DFT results

Crystal, Symmetry, Case, Method, Result
Cu3Au-type PtCu3, -, "Cr_Cu, 1 out of 24", GGA-PBEsol, density of states within about 0.4 eV of the Fermi level 0.477 states/eV per atom; spin polarisation near the Fermi level 17.79 %; net spin moment of the cell 2.982 μB; largest spin moment on one atom 2.678 μB
tetragonal ZnGa3Al12, "P4/mmm, tetragonal", -, HSE, density of states within about 0.4 eV of the Fermi level 0.318 states/eV per atom
tetragonal Pd3Au4Bi, "I4/mmm, tetragonal", "Pt_Pd (next to 8 Au and 4 Pd), 1 out of 15", optB88-vdW, density of states within about 0.4 eV of the Fermi level 0.469 states/eV per atom
tetragonal Zr2Si, "I4/mcm, tetragonal", "Na_Si, x_Na = 12.5%", r²SCAN, density of states within about 0.4 eV of the Fermi level 0.590 states/eV per atom
orthorhombic La4NP2Bi, "Cmcm, orthorhombic", -, mBEEF, density of states within about 0.4 eV of the Fermi level 0.164 states/eV per atom
anti-ThCr2Si2-type La2BiO2, -, -, GGA-PBEsol, density of states within about 0.4 eV of the Fermi level 0.170 states/eV per atom
orthorhombic Hf7TiC2N2, "Pmm2, orthorhombic", "Zr_Hf (site 4 of 5), 1 out of 21", GGA-PBEsol, density of states within about 0.4 eV of the Fermi level 0.516 states/eV per atom
trigonal Ba2Pt3Zn6, "P31m, trigonal", -, GGA-PBEsol, density of states within about 0.4 eV of the Fermi level 0.387 states/eV per atom